DFT results

r2SCAN gives the (10-10) surface of SrAu6Si (R-3m) (7.7 Å film) a mean nearest-neighbour distance of 2.568 Å, a z_max − z_min of the slab's atomic positions of 6.363 Å and a minimum nearest-neighbour distance of 2.383 Å. PBEsol0 predicts that La2FeCoO6 (R-3) has a calculated widest DOS gap near the Fermi level EF of 3.660 eV, a calculated highest occupied to lowest unoccupied eigenvalue gap of 3.660 eV and a largest local magnetic moment (spin contribution) of 4.127 μB. PBEsol predicts that Fe2Pd3Pt3 (Fmmm) (remark: not the ground state) has an electronic DOS in a window of about ±0.4 eV centered on the Fermi energy of 1.088 states/eV per atom, a spin polarisation in the vicinity of the Fermi level of -42.94 %, a largest local magnetic moment (spin contribution) of 3.198 μB, a magnetocrystalline anisotropy energy E_MCA (positive favors an easy axis) of -0.174 meV per atom, a MAE per unit volume (positive for easy-axis anisotropy) of -1.966 MJ/m³ and an orbital moment of the most magnetic element of 0.083 μB. mBEEF predicts that PdNbTi₂ (P4/mmm) has an electronic DOS in a window of about ±0.4 eV centered on the Fermi energy of 0.973 states/eV per atom. r2SCAN gives V_O⁰ in Ga₂SrO₄ (I4̄2d) (periodic cell with 28 atoms) an average nearest-neighbor outward relaxation at the defect site of -0.181 Å and a largest host-atom relaxation distance of 0.281 Å. r2SCAN gives the (100) surface of InAg₂MgBa (I4̄m2) (slab thickness = 6.8 Å) (remark: doubtful) an electronic DOS in a window of about ±0.2 eV centered on the Fermi energy of 0.433 states/eV per atom. PBEsol predicts that Ag_In (8-fold site) in BiSn₄In₁₀ (I4/m) (sublattice concentration 1/20) has a substitution energy E_sub of 0.23 eV. r2SCAN gives Ni_Co⁰ in NiCo₂Fe₅ (I4/mmm) (periodic cell with 32 atoms) an electronic DOS in a window of about ±0.4 eV centered on the Fermi energy of 0.655 states/eV per atom, a spin polarisation in the vicinity of the Fermi level of -57.22 %, a M_tot per cell of 74.41 μB and a largest local magnetic moment (spin contribution) of 3.053 μB. r2SCAN+D3(BJ)-ATM gives the (100) surface of CdSrBaAs₂ (Cmc2₁) (slab thickness = 9.0 Å) a surface energy γ of 0.97 J/m². PBEsol gives Mo₂VTi₂ (R3̄m) a c33 of 279.0 GPa, a c44 of 63.70 GPa, a VRH Poisson's ratio of 0.368, a longitudinal sound velocity vl (polycrystalline) of 5.828 km/s, an isotropic aggregate VS of 2.664 km/s and a ΘD (elastic) of 362.7 K. r2SCAN gives ordered Rb₀.₂Na₀.₈I (C2/m) a mean atomic volume of 37.0 Å³ per atom. SevenNet-l3i5 (machine-learned potential) gives Ru₅WSc₄ (P4/mmm) a lowest zone-center optical phonon frequency (negative if imaginary) of 42.05 cm-1. r2SCAN+D4 predicts that Zn2SeTe (Cm) has an electron effective mass of 0.11 m_e. r2SCAN predicts that Cd₃ZnY₂Mg (Cm) has a ΔEf of -0.32 eV atom⁻¹. PBEsol gives Hf10Ge7 (P-31m) an electronic DOS in a window of about ±0.4 eV centered on the Fermi energy of 0.540 states/eV per atom. r2SCAN+SOC gives the (100) surface of AlSc₂Y₂N₅ (C2/m) (slab thickness = 4.7 Å) a surface energy γ of 3.13 J/m². HISS predicts that the (100) surface of Fr2MgF4 (I4/mmm) (4.2 Å film) has a calculated band gap of 7.49 eV. PBEsol gives PtSbSe (Pmn21) a K0 of 113 GPa. PBEsol gives the (100) surface of MnCd₄S₄Se (I4̄) (slab thickness = 13.8 Å) an ionization potential (IP) of 5.22 eV. optB88-vdW predicts that V_Pb⁰ (next to 2 S, 3 Se and 1 Te) in ordered PbS₀.₂Se₀.₆Te₀.₂ (Cm) (30-atom host supercell, chemical potentials taken from the elemental phases) (remark: doubtful: it includes the strain energy of another functional's geometry) has a defect formation enthalpy ΔHf of 2.12 eV. r2SCAN gives HfSnO4 (Pnc2) (remark: doubtful) a hole eff. mass (directional harmonic avg.) of 2.453 m_e. MACE-MPA-0+D3(BJ) (machine-learned potential) gives Ga3PAs2 (Cmc21) a ΔEf of -0.34 eV atom⁻¹. r2SCAN+SOC gives Hᵢ⁰ in Nb₃C₂ (R3̄c) (periodic cell with 40 atoms) an electronic DOS in a window of about ±0.4 eV centered on the Fermi energy of 0.411 states/eV per atom. PET-OMat-S (machine-learned potential) gives B₆P₅N (P6̄2m) (remark: doubtful: it includes the strain energy of another functional's geometry) a ΔEf of -0.09 eV atom⁻¹.